Calculated properties

At the optB88-vdW on rev-vdW-DF2 geometries level, an ordered monolayer of the thiol C11H24OS (R-SH → RS* + ½ H2, R = 11-hydroxyundecyl) on bare Ta(110) surface (grafting density 5.21 molecules/nm², 2 per simulation cell) (remark: not checked against measurements) shows a reaction energy per molecule (from the uncoated surface and the gas, negative if favourable) of -3.91 eV.